Computed values

Al substituting for Si at the (113) twin boundary in C54 TiSi2, substituting for Si 1.8 Å from the boundary plane, one solute atom per 0.72 nm², with a the shortest axis and c the longest / r2SCAN (remark: not checked against measurements) / solute binding energy relative to a substitutional site in bulk TiSi2, negative if bound -0.26 eV
hydroxylated (10-10) surface of wurtzite ZnO (3.0 terminal OH/nm², 3.0 bridging OH/nm², 3.0 H2O/nm²), band of the bend of OH bonded to three Zn (mixed with the wag of OH2 bonded to Zn; the lower in wavenumber of 2 such; 4 modes per cell), 1.3 nm² per periodic cell / PBEsol (remark: such values missed their lab check in r2SCAN+rVV10) / intensity-weighted centroid of the harmonic frequencies 1049 cm^-1
diamond-cubic Ge in Fd-3m, Ta migration by the interstitial mechanism, path: the lowest for long-range travel, charge +2 / HSE06 (remark: the same calculation in r2SCAN missed its lab check) / lowest eigenvalue of the saddle-point elastic dipole tensor relative to the orientation-averaged ground state (positive for lattice expansion) 5.9 eV / middle eigenvalue of ΔP = P_saddle − ⟨P_ground state⟩, with ⟨ ⟩ the average over orientations (positive for lattice expansion) 5.9 eV / maximum eigenvalue of the elastic dipole difference P_saddle − ⟨Pgs⟩, with ⟨ ⟩ the average over orientations (positive = expansive) 8.3 eV
Co(0001) carrying one adatom, reaction Co* + PF3(g) → Co(PF3)(g) at the added Co atom (originally bonded to 3 Co), 1.31 nm² slab cell / rev-vdW-DF2//r2SCAN+rVV10 (remark: not checked against measurements; another spin state is close in energy) / overall reaction energy, normalised to the number of atoms removed 2.60 eV
α-quartz SiO2 in P3221, Be on Si's site, charge -2, C2 symmetry, atom: the defect's Be, with 4 O as neighbours / RPBE at r2SCAN's lattice / Einstein frequency along the stiffest axis (all other atoms fixed) 691 cm^-1
Si•(O₂Si) dangling bond near the Si(110)/SiO2 boundary, 1.4 Å into the amorphous SiO2 from interface 1, total charge 0, reaction: Si• + NH3 → Si-NH2 + H / r2SCAN+rVV10 (remark: one path at one site in one model; the released atom ends up bonded, not free; an end point may not be fully relaxed; the path dips below its end; not checked against measurements) / final-state energy relative to the isolated neutral dangling bond and gas-phase NH3 -0.52 eV
Ru(0001) at a terrace loading of 4.0 F/nm², etch step *RuF4 + *F → RuF5(g) (the Ru is an adatom, and takes F from the terrace), 1.01 nm² slab cell / r2SCAN+rVV10 (remark: not checked against measurements; the open-shell product is less sure) / overall energy barrier, desorption included (largest energy rise from any state to any later state) 5.16 eV
gas-phase dissociation HfCl2(OiPr) → HfCl(OiPr) + Cl / r2SCAN-D4//ωB97X-D3(BJ) (remark: not checked against measurements; the spin-orbit correction may lower a closed shell slightly too much) / bond dissociation energy D_0 5.44 eV
a-InGaZnO4 obtained at a quenching rate of 3 K ps⁻¹, H atom (neighbours Zn at 2.21 Å (which has 4 O); nearest O at 2.52 and 2.57 Å; H at 0.767 Å) at an O vacancy holding two H (charge +1; as H2; the missing O was bonded to 1 In, 1 Ga and 1 Zn; nearest metals In at 2.1 Å, Zn at 2.4 Å, Zn at 2.9 Å, Ga at 3.0 Å and Ga at 3.2 Å) / r2SCAN (remark: a learned potential made the glass; it may ionize in a larger cell; this form is never the stable one in HSE06) / s-orbital spin population in the atom's PAW sphere 0.029 electrons
the fourth transition state in the aqueous cleavage of the Si-N bond of Si(OH)3-NHSiH3 (a cluster model of silicon nitride) by HO2⁻ (keeping its O-O bond), 3 further explicit waters, etchant at 1 mol/L, associative path; at this point: Si-N breaks / ωB97M-V/SMD//B3LYP-D4 / Wiberg bond index of the Si–N bond to the leaving group 0.20 / central Si atomic charge (IAO) 1.84 e / partial charge on the leaving nitrogen from intrinsic atomic orbital analysis -0.97 e
ZnO (wurtzite), Sc content 4.17% of cation sites, compensating cation vacancies 2.08% of cation sites, no applied stress, one SQS realization with cell contents Zn45Sc2O48, uniformly poled (one domain) / PBEsol (remark: not checked against measurements; functionals disagree widely) / piezoelectric modulus e33 1.75 C/m2
reaction Rh(acac)(cod)* → Rh(cyclo[CH2CH2CHCHCH2CHCHCH])(acac)* + H* on Rh(111) precovered with 10.2 H per nm², 1.57 nm² cell, acac: acetylacetonate, cod: 1,5-cyclooctadiene / harmonic transition-state theory on optB88-vdW//rev-vdW-DF2 (remark: the same calculation in rev-vdW-DF2 missed its lab check on clean surfaces' barriers; any barrier to entering the layer is left out; may be too fast, as any rise to the separated fragments isn't counted) / log10 of the reactive sticking probability at 300 °C, assuming no blocking by the layer 0.0
O-site N dopant in amorphous InGaZnO (In/Ga/Zn = 5/1/6), O site, original bond lengths Zn–O 1.99 Å, In–O 2.05 Å, Zn–O 2.12 Å, In–O 2.31 Å / HSE06 (relaxed in HSE06) (remark: a learned potential made the glass; not checked against measurements, and a related check on crystals missed; one site in one model) / E_CBM - E(1+/0) 1.22 eV / E_CBM - E(0/1-) 0.02 eV / E(1+/1-) - E_VBM 1.66 eV / E(1+/0) - E_VBM 1.07 eV / E(0/1-) - E_VBM 2.26 eV
cleavage of the Si–O bond in the borosilicate glass model cluster Si(OH)3-OB(OH)2 by aqueous HF, plus 3 explicit H2O, etchant conc. 1 M, proceeding associatively / DLPNO-CCSD(T)/CBS//B3LYP-D4 plus ωB97M-V/SMD solvation (remark: this method missed its lab check; the change with temperature is unreliable) / log₁₀(k_TST/s⁻¹) per bond (80 °C, [etchant] = 1 M) 0.1
product complex of the gas-phase silylation Cu(acac)2 + SiH4 → Cu(SiH3)(acac) + Hacac, doublet; Hacac: acetylacetone (enol), acac: acetylacetonate / r2SCAN-D4//ωB97X-D3(BJ) (remark: not checked against measurements) / enthalpy relative to the separated reactants at 298 K 65.1 kJ mol⁻¹
a regular Hf-O bond near the interface of amorphous HfO2 on monolayer WS2, 2.2 Å into the amorphous HfO2 from interface 1, total charge 0, reaction: Hf-O + H2 → Hf-H + H-O / HSE06+D3(BJ) (remark: one path at one site in one model; not checked against measurements) / EIS − E(site⁰) − E(H2, gas) 0.31 eV / saddle-point energy relative to the neutral site and H2 at infinite separation 0.96 eV / final-state energy relative to the isolated neutral site and gas-phase H2 0.73 eV
perovskite CaTiO3:Al,F (1 Al_Ti + 1 F_O per 8 f.u.), lowest-energy configuration found, zero stress, space group P1, pseudocubic axes with a ≤ b ≤ c / PBEsol (remark: not checked against measurements; includes local shifts around the defects) / mean polar off-centring of titanium along the a axis 0.006 Å / avg. Ti polar shift ∥ b 0.008 Å / average Ti polar off-centering along c 0.057 Å
ZrO2 (polar orthorhombic Pca2₁) doped with Al on 6.25% of the cation sublattice and charge-balanced by vacancies on 1.56% of O sites, (111) film, +2% epitaxial strain, one Zr30Al2O63 SQS supercell / PBEsol (remark: not checked against measurements; the polar phase is strongly distorted) / lattice parameter a 5.285 Å / cell parameter b 5.067 Å / c-axis lattice parameter 5.074 Å
gas-phase electron-impact dissociative ionization e + Si2F6 → SiF3⁺ + SiF3 + 2e, parent molecule: hexafluorodisilane / r2SCAN-D4//ωB97X-D3(BJ) (remark: not checked against measurements) / thermochemical reaction threshold ΔE(0 K) 12.64 eV
rutile GeO2 in P42/mnm, aluminum-for-germanium substitution, defects of charge -1 at 1×10²⁰ cm⁻³, no scattering by free electrons or holes, mean over crystal directions / r2SCAN + T-matrix and Boltzmann transport (remark: this method missed its lab check on dopants that give free carriers; the defect's scattering is probably a little low) / 300 K lattice thermal conductivity with phonon MFPs boundary-limited to 20 nm 14.4 W/(m·K) / 300 K lattice thermal conductivity with phonon MFPs boundary-limited to 100 nm 26.2 W/(m·K) / 300 K lattice thermal conductivity with phonon MFPs boundary-limited to 1000 nm 40.4 W/(m·K)
gaseous InI2⁺, singlet, cation of: indium diiodide / ωB97X-D3(BJ) / charge on the In atom from Hirshfeld population analysis (HPA) 0.73 e / Hirshfeld atomic charge of each I 0.14 e
vacuum-separated Hf0.5Zr0.5O2 (001) slab containing 6 cation layers and constructed from the monoclinic structure (space group P21/c), layered Hf/Zr ordering, 2 adsorbed H2O per face, 27 Å² surface cell / LDA on r2SCAN+rVV10 geometries (remark: not checked against measurements; sensitive to the arrangement of H) / abs(E_vac(top face) − E_vac(bottom face)) 0.23 eV
aqueous [PbCl3]⁻, trigonal pyramidal, singlet / B3LYP-D4/C-PCM with no outer waters / max. harmonic vib. freq. 210 cm^-1
sinoite (Si2N2O), phosphorus-for-silicon substitution, charge -2, spin 1/2, about C1 symmetry, nucleus: Si with 3 N at 1.63 to 1.78 Å and 1 O at 1.66 Å, 3.94 Å from the atom with the most spin / PBEsol on HSE06 geometries (remark: this charge is never the stable one; the isotropic part lacks core polarization) / ²⁹Si isotropic hyperfine coupling constant -6.94 MHz / anisotropic HF interaction constant b for ²⁹Si (defined by A∥ = a + 2b) -1.56 MHz